First-principles data

Within r²SCAN, Li2BaSi (space group Pmmn) is found to have a 400–700 nm absorption cross section per volume of a sphere in water in the small-particle limit of 14 μm²/μm³ and a 700–1350 nm absorption cross section per volume of a sphere in water in the small-particle limit of 2.8 μm²/μm³.

AuCu5Ge2 (space group I4/mmm, tetragonal) was studied in r²SCAN, where its 400–700 nm absorption cross section per volume of a sphere in water in the small-particle limit equals 23 μm²/μm³ and its 700–1350 nm absorption cross section per volume of a sphere in water in the small-particle limit equals 1.8 μm²/μm³.

Sc6AsP2Te3 (space group C2/m, monoclinic) was studied in r²SCAN, where its 400–700 nm absorption cross section per volume of a sphere in water in the small-particle limit equals 12 μm²/μm³ and its 700–1350 nm absorption cross section per volume of a sphere in water in the small-particle limit equals 9.3 μm²/μm³.

Within r²SCAN, GaNb8 (space group Fmmm, orthorhombic) is found to have a 400–700 nm absorption cross section per volume of a sphere in water in the small-particle limit of 14 μm²/μm³ and a 700–1350 nm absorption cross section per volume of a sphere in water in the small-particle limit of 2.8 μm²/μm³.

RhCa2N2 (space group I4/mmm, tetragonal) was studied in r²SCAN, where its 400–700 nm absorption cross section per volume of a sphere in water in the small-particle limit equals 25 μm²/μm³ and its 700–1350 nm absorption cross section per volume of a sphere in water in the small-particle limit equals 9.4 μm²/μm³.

Within r²SCAN, RhInBi (space group F-43m) is found to have a 400–700 nm absorption cross section per volume of a sphere in water in the small-particle limit of 20 μm²/μm³ and a 700–1350 nm absorption cross section per volume of a sphere in water in the small-particle limit of 6.0 μm²/μm³.

Within r²SCAN, AgPd3Ca4 (space group Pmm2, orthorhombic) is found to have a 400–700 nm absorption cross section per volume of a sphere in water in the small-particle limit of 31 μm²/μm³ and a 700–1350 nm absorption cross section per volume of a sphere in water in the small-particle limit of 5.9 μm²/μm³.

PtYbSb (space group F-43m, cubic) was studied in r²SCAN, where its 400–700 nm absorption cross section per volume of a sphere in water in the small-particle limit equals 8.1 μm²/μm³ and its 700–1350 nm absorption cross section per volume of a sphere in water in the small-particle limit equals 11 μm²/μm³.